Relaxed structures from a DFT study of Mg on Hf's site next to Sr on Hf's site in HfZrO4 (Pc); polar orthorhombic phase, Hf and Zr in alternate (001) planes

They can include metastable forms, forms that only their symmetry keeps from distorting, and reference structures, such as a clean host or a free molecule. Many lattices were held, and may come from another functional. Learned potentials proposed many of the starting structures, and made any amorphous part.

A supercell with the defect (22 Hf, 1 Mg, 96 O, 1 Sr and 24 Zr atoms), relaxed in r2SCAN:
144
Lattice="-5.2731 -10.1022 5.0861 -5.25 5.0511 -10.1482 5.2808 -5.0511 -10.1641" pbc="T T T"
Zr -0.118 -1.153 -17.777
O -1.323 -4.816 -16.474
O -1.345 0.186 -16.471
O -3.618 -7.713 -16.003
O -0.674 -2.177 -15.927
Hf -2.395 -6.096 -15.218
Hf 0.23 -3.847 -15.238
Hf -2.434 -1.164 -15.216
Mg -4.987 -9.153 -15.03
O -3.8 -5.226 -13.958
O -1.186 0.221 -13.974
O -1.181 -4.827 -13.949
O -3.819 -0.19 -13.945
O -1.89 -7.194 -13.437
O -4.54 -2.868 -13.407
O 0.775 -2.871 -13.439
O -1.916 -2.161 -13.426
O -4.494 -7.956 -13.302
Zr 2.595 -3.926 -12.921
Zr -0.132 -1.154 -12.751
Zr -2.801 -8.937 -12.704
Zr -0.209 -6.27 -12.701
Zr -2.785 -3.843 -12.666
Zr -2.792 1.203 -12.686
Zr -5.384 -6.27 -12.648
O 3.789 -4.933 -11.536
O -3.977 -10.327 -11.391
O -1.366 -9.889 -11.423
O -4.012 -5.242 -11.379
O -4.043 -0.178 -11.395
O -1.427 0.204 -11.429
O -1.431 -4.853 -11.349
O 1.281 -4.928 -11.32
O -0.698 -7.193 -10.878
O 1.717 -3.56 -10.929
O -3.345 -2.842 -10.88
O -0.665 -2.139 -10.936
O -3.293 -7.948 -10.837
O -5.952 -2.175 -10.841
O -3.345 2.179 -10.82
O -5.891 -7.19 -10.69
Hf -2.407 -11.24 -10.16
Hf 0.199 -8.897 -10.191
Hf -2.46 -1.137 -10.196
Hf -5.036 -8.925 -10.126
Hf -2.484 -6.262 -10.119
Hf 2.854 -6.163 -10.114
Hf -5.085 -3.888 -10.15
Hf -5.081 1.181 -10.131
Hf -0.15 -3.756 -9.89
O -1.155 -9.931 -8.955
O -3.787 -10.295 -8.896
O 1.335 -5.272 -8.874
O -3.855 -5.248 -8.868
O 4.025 -4.851 -8.898
O -6.477 -4.844 -8.869
O -3.816 -0.226 -8.873
O -6.444 0.18 -8.863
O -1.25 0.177 -8.913
O -1.289 -4.974 -8.778
O -1.753 -2.376 -8.564
O 0.724 -7.961 -8.358
O 0.822 -2.802 -8.375
O -4.54 -7.944 -8.313
O -1.914 -7.291 -8.332
O -7.229 -7.183 -8.282
O 3.352 -7.201 -8.347
O -4.532 -2.875 -8.34
O -7.188 -2.175 -8.336
O -4.577 2.135 -8.275
O -1.862 -12.226 -8.164
Zr 0.006 -11.211 -7.711
Zr -8.065 -3.928 -7.662
Zr -0.125 -1.117 -7.651
Zr -2.732 -8.98 -7.553
Zr 2.53 -8.889 -7.614
Zr -5.422 -6.266 -7.615
Zr -0.138 -6.308 -7.561
Zr -2.814 -3.904 -7.579
Zr 2.492 -3.927 -7.576
Zr -5.414 -1.194 -7.608
Zr -2.778 1.194 -7.62
O -4.119 -10.225 -6.408
O 1.347 -10.247 -6.361
O -1.205 -9.923 -6.416
O -1.373 0.175 -6.382
O -4.05 -5.253 -6.318
O -9.236 -5.241 -6.34
O 1.223 -5.241 -6.305
O -1.42 -4.874 -6.286
O -6.679 -4.815 -6.318
O -4.02 -0.198 -6.322
O 0.152 -12.493 -5.896
O -0.742 -2.23 -5.875
O -3.32 -7.933 -5.763
O 1.923 -7.879 -5.81
O -5.983 -7.224 -5.781
O -3.41 -2.829 -5.833
O -6.119 -2.231 -5.798
O -0.71 -7.255 -5.745
O 1.923 -2.904 -5.704
O -3.272 2.15 -5.701
Sr -2.472 -11.542 -5.104
Hf 0.175 -8.969 -5.074
Hf -5.085 -8.93 -5.083
Hf -7.724 -6.215 -5.08
Hf -5.112 -3.891 -5.078
Hf -2.428 -1.201 -5.116
Hf -2.456 -6.238 -5.04
Hf 0.166 -3.871 -5.049
O -1.173 0.194 -3.899
O -3.942 -10.229 -3.783
O -1.15 -9.902 -3.769
O -9.089 -5.323 -3.759
O -3.834 -5.202 -3.811
O -6.479 -4.856 -3.812
O -1.203 -4.865 -3.783
O -3.851 -0.262 -3.805
O -4.559 -7.888 -3.282
O -4.593 -2.871 -3.28
O -1.918 -2.173 -3.33
O -7.192 -7.22 -3.235
O -1.934 -7.209 -3.241
O 0.66 -2.883 -3.223
O -1.869 -12.322 -2.915
Zr -2.753 -8.969 -2.596
Zr -5.404 -6.225 -2.535
Zr -0.15 -6.239 -2.533
Zr -2.774 -3.834 -2.541
Zr -0.131 -1.143 -2.491
O -4 -10.322 -1.265
O -4.025 -5.194 -1.252
O -1.391 -9.891 -1.229
O -1.42 -4.83 -1.23
O -3.334 -7.899 -0.781
O -3.412 -2.696 -0.803
O -5.973 -7.228 -0.693
O -0.72 -2.179 -0.675
Hf -5.029 -8.916 -0.06
Hf -2.433 -11.303 -0.019
Hf -2.437 -6.247 -0.014
O -3.846 -10.301 1.234
O -3.796 -5.2 1.236
O -4.508 -7.909 1.688
